First-principles data

hybrid DFT (HSE06) gives HfScLaCaO6 [No. 4] a computed E_g^dir of 6.10 eV. DFT (r2SCAN) gives AlCoYLaO6 [No. 7] a computed E_g^dir of 1.92 eV. hybrid DFT (HSE06) gives Al4Si3O12 [No. 122] a computed E_g^dir of 7.71 eV. hybrid DFT (HSE06) gives Ra2Ba2O7 [No. 51] a computed E_g^dir of 3.98 eV.